Relaxed structures from a DFT study of the reaction N-H* + Mg(EtCp)2 → N-Mg(EtCp)* + EtCpH (first ligand exchange) on β-Si3N4(0001) with 6.0 NH2 and 6.0 NH per nm²

They can include metastable forms, forms that only their symmetry keeps from distorting, and reference structures, such as a clean host or a free molecule. Many lattices were held, and may come from another functional. Learned potentials proposed many of the starting structures, and made any amorphous part.

A slab (14 C, 63 H, 1 Mg, 69 N and 45 Si atoms), relaxed in r2SCAN+rVV10 with the first 60 atoms held:
192
Lattice="13.1581 0 0 -6.5791 11.3953 0 0 0 27.5" pbc="T T F"
H 10.907 0.976 6
H 6.859 1.361 6
H 1.971 1.461 6
H 4.328 4.775 6
H 0.28 5.159 6
H 8.55 5.26 6
H -2.251 8.573 6
H 6.859 8.958 6
H 1.971 9.058 6
H 4.546 1.866 6.36
H -0.657 2.727 6.36
H 9.268 3.005 6.359
H -2.033 5.664 6.36
H 5.922 6.525 6.36
H 2.69 6.803 6.359
H 4.546 9.463 6.36
H -0.657 10.323 6.36
H -3.89 10.602 6.359
N 8.772 0 7.197
Si 10.487 0.212 7.197
Si 7.731 1.378 7.197
Si 1.52 2.207 7.197
N -0.203 2.392 7.197
N 4.609 2.426 7.197
N 8.752 2.779 7.197
N 2.193 3.798 7.197
Si 3.908 4.011 7.197
Si 1.152 5.177 7.197
Si 8.099 6.006 7.197
N -1.97 6.225 7.197
N 6.376 6.19 7.197
N 2.173 6.577 7.197
N -4.386 7.597 7.197
Si -2.672 7.809 7.197
Si 7.731 8.975 7.197
Si 1.52 9.804 7.197
N -0.203 9.989 7.197
N 4.609 10.023 7.197
N -4.406 10.375 7.197
N 4.386 0 8.649
N 10.985 1.02 8.649
N 1.97 1.372 8.649
N 6.782 1.406 8.649
Si 5.059 1.591 8.649
Si -1.152 2.42 8.649
Si 9.251 3.586 8.649
N -2.193 3.798 8.649
N 4.406 4.818 8.649
N 0.203 5.205 8.649
N 8.549 5.171 8.649
Si -1.52 5.39 8.649
Si 5.427 6.218 8.649
Si 2.672 7.384 8.649
N 4.386 7.597 8.649
N -2.173 8.617 8.649
N 1.97 8.969 8.649
N 6.782 9.003 8.649
Si 5.059 9.188 8.649
Si -1.152 10.017 8.649
Si -3.908 11.183 8.649
N 8.772 0 10.133
Si 10.494 0.201 10.104
Si 7.738 1.391 10.102
Si 1.505 2.207 10.102
N -0.22 2.39 10.095
N 4.618 2.413 10.095
N 8.76 2.792 10.095
N 2.193 3.798 10.132
Si 3.914 3.998 10.101
Si 1.158 5.188 10.102
Si 8.085 6.006 10.102
N -1.962 6.211 10.094
N 6.36 6.191 10.094
N 2.181 6.59 10.093
N -4.386 7.597 10.133
Si -2.664 7.797 10.102
Si 7.738 8.987 10.1
Si 1.505 9.805 10.1
N -0.219 9.989 10.093
N 4.617 10.01 10.094
N -4.399 10.389 10.094
N 4.385 0.001 11.644
N 10.993 0.999 11.56
N 1.951 1.376 11.557
N 6.796 1.421 11.557
Si 5.076 1.587 11.556
Si -1.163 2.407 11.558
Si 9.246 3.602 11.557
N -2.193 3.798 11.646
N 4.413 4.8 11.555
N 0.215 5.219 11.556
N 8.528 5.174 11.557
Si -1.504 5.384 11.555
Si 5.416 6.208 11.555
Si 2.666 7.399 11.554
N 4.385 7.597 11.647
N -2.166 8.599 11.556
N 1.949 8.971 11.554
N 6.794 9.018 11.554
Si 5.074 9.183 11.555
Si -1.164 10.007 11.553
Si -3.912 11.199 11.555
N -0.158 2.425 12.938
N 4.56 2.448 12.938
N 8.758 2.724 12.939
N -2.022 6.248 12.935
N 6.421 6.225 12.937
N 2.181 6.517 12.936
N -0.161 10.025 12.935
N 4.556 10.043 12.939
N -4.4 10.321 12.937
Si 10.478 0.226 13.025
Si 7.726 1.364 13.019
Si 1.536 2.209 13.02
Si 3.898 4.022 13.014
Si 1.143 5.158 13.02
Si 8.116 6.008 13.02
Si -2.681 7.822 13.018
Si 7.727 8.96 13.012
Si 1.532 9.809 13.012
N 8.772 -0.001 13.185
N 2.195 3.798 13.181
N -4.385 7.597 13.181
H 4.131 1.816 13.617
H 9.519 2.67 13.618
H -0.491 3.112 13.618
H -2.446 5.614 13.614
H 2.951 6.46 13.604
H 6.085 6.907 13.618
H 4.127 9.404 13.609
H -3.64 10.27 13.617
H -0.494 10.714 13.612
N 10.922 1.126 14.429
N 6.722 1.295 14.426
N 2.096 1.376 14.428
N 4.35 4.923 14.422
N 0.135 5.089 14.419
N 8.675 5.177 14.426
N -2.235 8.723 14.424
N 6.724 8.898 14.422
N 2.08 8.958 14.411
H 1.79 0.419 14.548
H 11.902 1.354 14.539
H 6.045 2.037 14.548
H 5.337 5.124 14.524
H -0.55 5.825 14.526
H 1.761 8.002 14.507
H -1.255 8.949 14.538
H 6.079 9.671 14.537
H 8.379 4.219 14.558
H 10.528 0.787 15.297
H 7.225 1.107 15.284
H 1.998 1.904 15.286
H 3.969 4.535 15.277
H 0.625 4.922 15.29
H 8.624 5.708 15.285
H -2.646 8.39 15.287
H 7.253 8.742 15.271
H 1.98 9.469 15.279
H 2.557 6.347 15.939
H 4.316 9.692 16.016
H 0.263 7.554 16.709
C 2.194 6.452 16.955
H 3.267 3.467 17.056
H 6.122 7.918 17.089
C 4.111 9.834 17.07
H 7.272 10.181 17.09
H 2.243 11.071 17.067
H 4.785 5.485 17.305
C 0.996 7.1 17.365
C 3.009 10.542 17.623
H -4.851 8.906 17.764
H 4.747 3.076 17.947
C 7.38 9.469 17.915
C 3.827 3.668 17.975
C 6.166 8.539 17.992
C 4.125 5.163 18.119
C 2.872 5.984 18.113
C 4.881 9.297 18.135
Mg 2.775 8.309 18.196
H 3.214 3.315 18.808
C 0.93 7.037 18.78
H 6.292 7.851 18.837
H -5.677 10.048 18.836
C 3.093 10.445 19.036
H 4.678 5.331 19.051
C 2.087 6.351 19.24
C 4.246 9.677 19.35
H 0.135 7.432 19.399
H 2.409 10.889 19.747
H 2.326 6.125 20.272
H 4.595 9.433 20.346

A slab (7 C, 53 H, 1 Mg, 69 N and 45 Si atoms), relaxed in r2SCAN+rVV10 with the first 60 atoms held:
175
Lattice="13.1581 0 0 -6.5791 11.3953 0 0 0 27.5" pbc="T T F"
H 10.907 0.976 6
H 6.859 1.361 6
H 1.971 1.461 6
H 4.328 4.775 6
H 0.28 5.159 6
H 8.55 5.26 6
H -2.251 8.573 6
H 6.859 8.958 6
H 1.971 9.058 6
H 4.546 1.866 6.36
H -0.657 2.727 6.36
H 9.269 3.005 6.359
H -2.033 5.664 6.36
H 5.922 6.525 6.36
H 2.689 6.803 6.359
H 4.546 9.463 6.36
H -0.657 10.323 6.36
H -3.89 10.602 6.359
N 8.772 0 7.197
Si 10.487 0.212 7.197
Si 7.731 1.379 7.197
Si 1.52 2.207 7.197
N -0.203 2.392 7.197
N 4.609 2.426 7.197
N 8.752 2.779 7.197
N 2.193 3.798 7.197
Si 3.908 4.011 7.197
Si 1.152 5.177 7.197
Si 8.099 6.006 7.197
N -1.97 6.225 7.197
N 6.376 6.191 7.197
N 2.173 6.577 7.197
N -4.386 7.597 7.197
Si -2.672 7.809 7.197
Si 7.731 8.975 7.197
Si 1.52 9.804 7.197
N -0.203 9.989 7.197
N 4.609 10.023 7.197
N -4.406 10.375 7.197
N 4.386 0 8.649
N 10.985 1.02 8.649
N 1.97 1.372 8.649
N 6.783 1.406 8.649
Si 5.059 1.591 8.649
Si -1.152 2.42 8.649
Si 9.251 3.586 8.649
N -2.193 3.799 8.649
N 4.406 4.818 8.649
N 0.203 5.205 8.649
N 8.549 5.171 8.649
Si -1.52 5.389 8.649
Si 5.427 6.218 8.649
Si 2.672 7.384 8.649
N 4.386 7.597 8.649
N -2.173 8.617 8.649
N 1.97 8.969 8.649
N 6.782 9.003 8.649
Si 5.059 9.188 8.649
Si -1.152 10.017 8.649
Si -3.908 11.183 8.649
N 8.768 -0.001 10.128
Si 10.492 0.204 10.102
Si 7.738 1.391 10.101
Si 1.505 2.205 10.102
N -0.216 2.397 10.092
N 4.616 2.409 10.097
N 8.754 2.796 10.093
N 2.193 3.796 10.132
Si 3.913 3.996 10.1
Si 1.158 5.185 10.1
Si 8.089 6.008 10.101
N -1.96 6.217 10.093
N 6.361 6.192 10.099
N 2.188 6.584 10.092
N -4.383 7.598 10.131
Si -2.664 7.801 10.103
Si 7.735 8.984 10.098
Si 1.507 9.806 10.094
N -0.22 9.984 10.098
N 4.612 10.011 10.088
N -4.398 10.387 10.097
N 10.96 1.041 11.536
Si -1.169 2.415 11.548
Si 2.675 7.392 11.549
N 1.962 8.964 11.539
N 6.784 8.993 11.54
N 1.957 1.372 11.557
N 6.795 1.416 11.556
Si 5.076 1.581 11.559
Si 9.25 3.6 11.554
N -2.192 3.809 11.646
N 4.404 4.805 11.553
N 0.212 5.225 11.553
N 8.541 5.178 11.551
Si -1.508 5.394 11.556
Si 5.417 6.208 11.558
N -2.169 8.601 11.563
Si 5.059 9.23 11.584
Si -1.15 9.997 11.57
Si -3.914 11.19 11.564
N 4.39 7.601 11.696
N -2.19 11.385 11.669
N -0.157 2.419 12.928
N 4.567 2.452 12.94
N 8.752 2.735 12.94
N 6.434 6.178 12.935
N -2.02 6.257 12.942
N 2.176 6.513 12.936
N 4.572 10.07 12.936
N -4.431 10.314 12.948
Si 10.513 0.209 13.003
Si 7.731 1.368 13.016
Si 1.534 2.207 13.016
Si 3.895 4.017 13.009
Si 1.133 5.153 13.014
Si 8.13 5.988 13.024
Si -2.691 7.826 13.024
Si 7.706 8.941 12.99
Si 1.586 9.827 12.983
N -0.123 9.999 12.951
N 8.787 0.014 13.176
N 2.191 3.799 13.175
N 8.758 7.59 13.187
H 4.138 1.822 13.62
H 9.53 2.652 13.6
H -0.507 3.08 13.622
H -2.437 5.619 13.622
H 2.96 6.392 13.581
H -3.663 10.24 13.62
H -0.444 10.709 13.614
H 6.015 6.637 13.736
N 10.912 1.148 14.412
N 6.725 1.279 14.42
N 2.111 1.387 14.422
N 4.329 4.926 14.423
N 0.14 5.09 14.422
N 8.686 5.164 14.427
H 1.786 7.975 14.38
N -2.261 8.746 14.42
N 2.168 8.922 14.392
N 6.658 8.977 14.416
H 6.044 2.015 14.55
H 8.417 4.197 14.545
Mg 4.435 8.884 14.532
H -1.285 8.985 14.534
H 1.842 0.423 14.557
H 11.89 1.345 14.574
H 5.312 5.003 14.646
H -0.541 5.824 14.562
H 6.564 9.948 14.717
H 3.808 4.661 15.25
H 7.054 8.48 15.214
H 1.854 9.379 15.245
H 10.465 0.829 15.263
H 7.227 1.09 15.278
H 2.063 1.915 15.282
H 0.615 4.848 15.281
H 8.645 5.684 15.293
H -2.675 8.436 15.289
H 3.437 7.14 16.299
H 8.729 7.564 16.26
C 4.285 7.762 16.571
H 5.904 6.265 16.858
C 5.566 7.292 16.948
C 4.245 9.164 16.866
H 3.363 9.798 16.862
C 8.641 7.345 17.331
H 8.267 6.322 17.431
C 5.498 9.518 17.404
C 6.311 8.37 17.465
H 5.789 10.511 17.729
H -3.512 7.37 17.764
C 7.709 8.339 18.017
H -5.017 9.345 17.952
H 7.68 8.101 19.089

A slab (7 C, 53 H, 1 Mg, 69 N and 45 Si atoms), relaxed in r2SCAN+rVV10 with the first 60 atoms held:
175
Lattice="13.1581 0 0 -6.5791 11.3953 0 0 0 27.5" pbc="T T F"
H 10.907 0.976 6
H 6.859 1.361 6
H 1.971 1.461 6
H 4.328 4.775 6
H 0.28 5.159 6
H 8.55 5.26 6
H -2.251 8.573 6
H 6.859 8.958 6
H 1.971 9.058 6
H 4.546 1.866 6.36
H -0.657 2.727 6.36
H 9.269 3.005 6.359
H -2.033 5.664 6.36
H 5.922 6.525 6.36
H 2.689 6.803 6.359
H 4.546 9.463 6.36
H -0.657 10.323 6.36
H -3.89 10.602 6.359
N 8.772 0 7.197
Si 10.487 0.212 7.197
Si 7.731 1.379 7.197
Si 1.52 2.207 7.197
N -0.203 2.392 7.197
N 4.609 2.426 7.197
N 8.752 2.779 7.197
N 2.193 3.798 7.197
Si 3.908 4.011 7.197
Si 1.152 5.177 7.197
Si 8.099 6.006 7.197
N -1.97 6.225 7.197
N 6.376 6.191 7.197
N 2.173 6.577 7.197
N -4.386 7.597 7.197
Si -2.672 7.809 7.197
Si 7.731 8.975 7.197
Si 1.52 9.804 7.197
N -0.203 9.989 7.197
N 4.609 10.023 7.197
N -4.406 10.375 7.197
N 4.386 0 8.649
N 10.985 1.02 8.649
N 1.97 1.372 8.649
N 6.783 1.406 8.649
Si 5.059 1.591 8.649
Si -1.152 2.42 8.649
Si 9.251 3.586 8.649
N -2.193 3.799 8.649
N 4.406 4.818 8.649
N 0.203 5.205 8.649
N 8.549 5.171 8.649
Si -1.52 5.389 8.649
Si 5.427 6.218 8.649
Si 2.672 7.384 8.649
N 4.386 7.597 8.649
N -2.173 8.617 8.649
N 1.97 8.969 8.649
N 6.782 9.003 8.649
Si 5.059 9.188 8.649
Si -1.152 10.017 8.649
Si -3.908 11.183 8.649
N 8.774 0.002 10.125
Si 10.494 0.2 10.101
Si 7.74 1.387 10.092
Si 1.504 2.209 10.1
N -0.222 2.393 10.098
N 4.608 2.41 10.092
N 8.757 2.794 10.097
N 2.19 3.799 10.132
Si 3.91 4 10.1
Si 1.157 5.19 10.102
Si 8.087 6.004 10.103
N -1.963 6.212 10.097
N 6.364 6.186 10.093
N 2.184 6.585 10.092
N 8.772 7.594 10.133
Si -2.666 7.801 10.097
Si 7.737 8.983 10.101
Si 1.509 9.803 10.103
N -0.217 9.992 10.092
N 4.624 10.013 10.093
N -4.397 10.387 10.097
N 6.783 1.414 11.536
N -2.184 8.619 11.543
N 1.994 8.978 11.539
N 10.987 1.002 11.557
N 1.959 1.379 11.551
Si 5.066 1.587 11.55
Si -1.168 2.406 11.561
Si 9.236 3.594 11.567
N 4.415 4.803 11.551
N 0.21 5.216 11.557
N 8.534 5.175 11.562
Si -1.509 5.388 11.562
Si 5.422 6.207 11.554
Si 2.673 7.402 11.55
N 4.392 7.591 11.647
N 6.791 9.006 11.552
Si 5.07 9.182 11.556
Si -1.116 9.996 11.592
Si -3.91 11.197 11.555
N 10.957 3.799 11.666
N -2.191 11.39 11.699
N -0.158 2.409 12.942
N 4.553 2.461 12.933
N 8.724 2.708 12.947
N 6.427 6.217 12.939
N -2.013 6.271 12.947
N 2.172 6.522 12.93
N 4.575 10.045 12.945
N -4.446 10.328 12.931
Si 10.473 0.215 13.017
Si 7.721 1.317 12.98
Si 1.535 2.211 13.01
Si 3.895 4.041 13.013
Si 1.144 5.162 13.017
Si 8.119 6.008 13.024
Si -2.694 7.839 12.984
Si 7.701 8.954 13.021
Si 1.498 9.78 13.008
N -0.157 9.978 12.957
N 2.194 3.798 13.176
N -4.387 7.607 13.191
N 2.192 11.373 13.163
H 4.078 1.845 13.595
H 9.496 2.632 13.615
H -0.491 3.092 13.625
H -2.461 5.642 13.618
H 2.921 6.491 13.623
H 6.079 6.894 13.621
H 4.112 9.415 13.605
H -3.8 10.426 13.705
N 10.888 1.132 14.422
N 6.653 1.264 14.375
N 2.109 1.37 14.416
H 6.032 2.07 14.411
N 4.336 4.939 14.419
N 0.144 5.075 14.422
N 8.696 5.178 14.424
N -2.157 8.735 14.424
N 6.719 8.882 14.434
N 2.124 8.975 14.417
H 8.408 4.216 14.542
H 5.316 5.153 14.546
Mg -1.05 10.809 14.546
H 1.664 0.487 14.631
H 11.864 1.348 14.572
H -0.554 5.792 14.555
H 1.818 8.025 14.58
H -1.208 8.426 14.635
H 6.015 9.593 14.574
H 2.159 1.946 15.247
H -2.737 8.475 15.22
H 10.444 0.813 15.274
H 7.156 1.216 15.262
H 3.923 4.605 15.281
H 0.627 4.856 15.283
H 8.613 5.694 15.291
H 7.179 8.615 15.293
H 2.045 9.528 15.264
H 6.337 3.684 16.251
H -3.003 10.717 16.455
C -2.008 11.107 16.644
H -0.751 9.247 16.833
C -0.82 10.33 16.847
H 4.192 1.883 16.93
C 4.881 1.048 16.991
C 6.391 3.655 17.344
C 0.183 11.21 17.304
C 6.223 1.115 17.402
H 8.024 2.262 17.492
H 1.201 10.93 17.558
H 5.376 3.798 17.727
H 6.991 4.506 17.678
C 6.983 2.338 17.835
H 7.045 2.368 18.932

A slab (7 C, 53 H, 1 Mg, 69 N and 45 Si atoms), relaxed in r2SCAN+rVV10 with the first 60 atoms held:
175
Lattice="13.1581 0 0 -6.5791 11.3953 0 0 0 27.5" pbc="T T F"
H 10.907 0.976 6
H 6.859 1.361 6
H 1.971 1.461 6
H 4.328 4.775 6
H 0.28 5.159 6
H 8.55 5.26 6
H -2.251 8.573 6
H 6.859 8.958 6
H 1.971 9.058 6
H 4.546 1.866 6.36
H -0.657 2.727 6.36
H 9.269 3.005 6.359
H -2.033 5.664 6.36
H 5.922 6.525 6.36
H 2.689 6.803 6.359
H 4.546 9.463 6.36
H -0.657 10.323 6.36
H -3.89 10.602 6.359
N 8.772 0 7.197
Si 10.487 0.212 7.197
Si 7.731 1.379 7.197
Si 1.52 2.207 7.197
N -0.203 2.392 7.197
N 4.609 2.426 7.197
N 8.752 2.779 7.197
N 2.193 3.798 7.197
Si 3.908 4.011 7.197
Si 1.152 5.177 7.197
Si 8.099 6.006 7.197
N -1.97 6.225 7.197
N 6.376 6.191 7.197
N 2.173 6.577 7.197
N -4.386 7.597 7.197
Si -2.672 7.809 7.197
Si 7.731 8.975 7.197
Si 1.52 9.804 7.197
N -0.203 9.989 7.197
N 4.609 10.023 7.197
N -4.406 10.375 7.197
N 4.386 0 8.649
N 10.985 1.02 8.649
N 1.97 1.372 8.649
N 6.783 1.406 8.649
Si 5.059 1.591 8.649
Si -1.152 2.42 8.649
Si 9.251 3.586 8.649
N -2.193 3.799 8.649
N 4.406 4.818 8.649
N 0.203 5.205 8.649
N 8.549 5.171 8.649
Si -1.52 5.389 8.649
Si 5.427 6.218 8.649
Si 2.672 7.384 8.649
N 4.386 7.597 8.649
N -2.173 8.617 8.649
N 1.97 8.969 8.649
N 6.782 9.003 8.649
Si 5.059 9.188 8.649
Si -1.152 10.017 8.649
Si -3.908 11.183 8.649
N 8.768 -0.001 10.128
Si 10.491 0.205 10.102
Si 7.738 1.391 10.101
Si 1.505 2.204 10.102
N -0.217 2.397 10.092
N 4.616 2.409 10.096
N 8.754 2.796 10.094
N 2.192 3.796 10.131
Si 3.912 3.996 10.099
Si 1.158 5.186 10.101
Si 8.089 6.008 10.102
N -1.96 6.216 10.093
N 6.36 6.192 10.101
N 2.188 6.585 10.094
N -4.383 7.598 10.129
Si -2.663 7.8 10.102
Si 7.736 8.984 10.096
Si 1.507 9.806 10.095
N -0.219 9.983 10.099
N 4.61 10.011 10.087
N -4.397 10.387 10.096
N 10.958 1.041 11.536
Si -1.171 2.414 11.548
N 1.963 8.965 11.542
N 6.784 8.994 11.536
N 1.955 1.37 11.555
N 6.795 1.416 11.556
Si 5.077 1.578 11.556
Si 9.248 3.601 11.556
N -2.193 3.809 11.647
N 4.401 4.804 11.552
N 0.211 5.225 11.552
N 8.542 5.179 11.553
Si -1.509 5.393 11.556
Si 5.416 6.206 11.561
Si 2.673 7.392 11.553
N -2.168 8.599 11.563
Si 5.059 9.232 11.582
Si -1.148 9.995 11.571
Si -3.912 11.19 11.561
N 4.39 7.602 11.705
N -2.188 11.382 11.666
N -0.161 2.415 12.928
N 4.562 2.446 12.935
N 8.746 2.743 12.945
N 6.432 6.174 12.938
N -2.019 6.257 12.943
N 2.171 6.516 12.941
N 4.574 10.071 12.936
N -4.429 10.315 12.945
Si 10.513 0.209 13.005
Si 7.73 1.371 13.017
Si 1.53 2.204 13.014
Si 3.889 4.01 13.003
Si 1.131 5.153 13.014
Si 8.128 5.991 13.025
Si -2.691 7.825 13.023
Si 7.709 8.942 12.983
Si 1.588 9.829 12.986
N -0.122 9.993 12.955
N 8.787 0.017 13.177
N 2.185 3.796 13.169
N 8.758 7.591 13.177
H 4.134 1.816 13.616
H 9.522 2.663 13.607
H -0.509 3.078 13.622
H -2.432 5.62 13.626
H 2.955 6.389 13.585
H -3.662 10.239 13.618
H -0.445 10.702 13.619
H 6.015 6.617 13.749
N 10.91 1.149 14.414
N 6.721 1.279 14.419
N 2.108 1.385 14.42
N 4.322 4.91 14.414
N 0.138 5.085 14.423
N 8.684 5.188 14.444
H 1.786 7.996 14.42
N -2.272 8.742 14.424
N 2.182 8.937 14.404
N 6.664 8.979 14.405
H 6.037 2.014 14.545
Mg 4.451 8.835 14.498
H 1.841 0.42 14.554
H 11.887 1.348 14.583
H 8.402 4.227 14.586
H 5.304 5.005 14.629
H -0.538 5.822 14.569
H -1.297 8.973 14.561
H 6.562 9.949 14.701
H 3.806 4.656 15.247
H 7.06 8.481 15.203
H 10.449 0.846 15.263
H 7.221 1.095 15.28
H 2.059 1.912 15.282
H 0.615 4.838 15.28
H 8.619 5.732 15.296
H -2.712 8.44 15.283
H 1.888 9.418 15.251
H 3.403 7.062 16.201
C 4.32 7.583 16.458
H 5.827 5.937 16.552
C 5.57 6.976 16.726
H -4.61 8.128 16.932
C 4.419 8.949 16.885
H 3.593 9.648 16.983
C 6.429 7.928 17.3
C 5.719 9.143 17.394
H 8.055 6.61 17.663
C 7.863 7.69 17.68
H 6.103 10.078 17.786
C 8.234 8.249 19.052
H -5.065 9.332 19.085
H -3.88 8.039 19.302
H 7.599 7.812 19.826

A slab (7 C, 53 H, 1 Mg, 69 N and 45 Si atoms), relaxed in r2SCAN+rVV10 with the first 60 atoms held:
175
Lattice="13.1581 0 0 -6.5791 11.3953 0 0 0 27.5" pbc="T T F"
H 10.907 0.976 6
H 6.859 1.361 6
H 1.971 1.461 6
H 4.328 4.775 6
H 0.28 5.159 6
H 8.55 5.26 6
H -2.251 8.573 6
H 6.859 8.958 6
H 1.971 9.058 6
H 4.546 1.866 6.36
H -0.657 2.727 6.36
H 9.268 3.005 6.359
H -2.033 5.664 6.36
H 5.922 6.525 6.36
H 2.69 6.803 6.359
H 4.546 9.463 6.36
H -0.657 10.323 6.36
H -3.89 10.602 6.359
N 8.772 0 7.197
Si 10.487 0.212 7.197
Si 7.731 1.378 7.197
Si 1.52 2.207 7.197
N -0.203 2.392 7.197
N 4.609 2.426 7.197
N 8.752 2.779 7.197
N 2.193 3.798 7.197
Si 3.908 4.011 7.197
Si 1.152 5.177 7.197
Si 8.099 6.006 7.197
N -1.97 6.225 7.197
N 6.376 6.19 7.197
N 2.173 6.577 7.197
N -4.386 7.597 7.197
Si -2.672 7.809 7.197
Si 7.731 8.975 7.197
Si 1.52 9.804 7.197
N -0.203 9.989 7.197
N 4.609 10.023 7.197
N -4.406 10.375 7.197
N 4.386 0 8.649
N 10.985 1.02 8.649
N 1.97 1.372 8.649
N 6.782 1.406 8.649
Si 5.059 1.591 8.649
Si -1.152 2.42 8.649
Si 9.251 3.586 8.649
N -2.193 3.798 8.649
N 4.406 4.818 8.649
N 0.203 5.205 8.649
N 8.549 5.171 8.649
Si -1.52 5.39 8.649
Si 5.427 6.218 8.649
Si 2.672 7.384 8.649
N 4.386 7.597 8.649
N -2.173 8.617 8.649
N 1.97 8.969 8.649
N 6.782 9.003 8.649
Si 5.059 9.188 8.649
Si -1.152 10.017 8.649
Si -3.908 11.183 8.649
N 8.773 0.003 10.126
Si 10.493 0.2 10.102
Si 7.739 1.388 10.093
Si 1.504 2.209 10.1
N -0.222 2.393 10.098
N 4.608 2.409 10.093
N 8.757 2.794 10.098
N 2.19 3.8 10.132
Si 3.91 4 10.1
Si 1.157 5.191 10.103
Si 8.087 6.004 10.102
N -1.964 6.212 10.098
N 6.363 6.186 10.093
N 2.184 6.585 10.092
N 8.772 7.594 10.132
Si -2.666 7.801 10.096
Si 7.737 8.984 10.102
Si 1.51 9.803 10.103
N -0.217 9.993 10.091
N 4.624 10.013 10.094
N -4.397 10.388 10.098
N 6.783 1.413 11.537
N -2.185 8.619 11.54
N 1.996 8.979 11.539
N 10.986 1.003 11.557
N 1.959 1.38 11.551
Si 5.066 1.586 11.551
Si -1.169 2.407 11.561
Si 9.235 3.594 11.569
N 4.415 4.803 11.552
N 0.21 5.216 11.557
N 8.535 5.176 11.561
Si -1.509 5.389 11.562
Si 5.423 6.206 11.555
Si 2.674 7.402 11.55
N 4.393 7.591 11.648
N 6.791 9.005 11.552
Si 5.069 9.183 11.556
Si -1.115 9.994 11.589
Si -3.911 11.198 11.557
N 10.956 3.799 11.668
N -2.19 11.389 11.704
N -0.159 2.411 12.942
N 4.553 2.46 12.932
N 8.719 2.71 12.95
N 6.428 6.214 12.939
N -2.012 6.274 12.947
N 2.173 6.524 12.93
N 4.575 10.046 12.945
N -4.451 10.331 12.931
Si 10.471 0.216 13.018
Si 7.718 1.317 12.984
Si 1.535 2.214 13.01
Si 3.897 4.04 13.015
Si 1.145 5.164 13.017
Si 8.121 6.009 13.023
Si -2.694 7.841 12.982
Si 7.699 8.955 13.021
Si 1.499 9.78 13.009
N -0.156 9.974 12.953
N 2.195 3.8 13.177
N -4.388 7.609 13.187
N 2.191 11.374 13.166
H 4.081 1.845 13.598
H 9.488 2.64 13.621
H -0.492 3.094 13.625
H -2.46 5.644 13.617
H 2.92 6.496 13.624
H 6.078 6.887 13.623
H 4.116 9.415 13.607
H -3.817 10.442 13.713
N 10.888 1.132 14.424
N 6.646 1.257 14.379
N 2.102 1.371 14.416
H 6.039 2.072 14.429
N 4.342 4.93 14.425
N 0.146 5.077 14.423
N 8.704 5.186 14.422
N -2.158 8.738 14.421
N 6.72 8.88 14.435
N 2.122 8.976 14.419
Mg -1.072 10.821 14.516
H 1.648 0.495 14.637
H 11.864 1.349 14.573
H 8.408 4.228 14.558
H 5.323 5.135 14.558
H -0.552 5.794 14.561
H 1.812 8.028 14.586
H -1.21 8.427 14.635
H 6.019 9.592 14.582
H 2.168 1.949 15.245
H -2.742 8.481 15.216
H 10.446 0.811 15.275
H 7.153 1.195 15.263
H 3.914 4.606 15.283
H 0.629 4.851 15.283
H 8.636 5.71 15.285
H 7.177 8.601 15.292
H 2.049 9.531 15.264
H 6.718 3.614 16.296
H -3.043 10.747 16.34
H 8.24 2.745 16.543
C -2.067 11.153 16.587
H -0.784 9.311 16.791
C -0.872 10.393 16.82
C 4.768 1.08 17.014
H 4.06 1.901 16.984
C 7.429 3.274 17.057
C 0.081 11.271 17.38
C 6.08 1.154 17.514
H 7.865 4.16 17.531
H 1.079 10.994 17.704
C 6.74 2.373 18.086
H 5.991 2.968 18.622
H 7.478 2.066 18.836
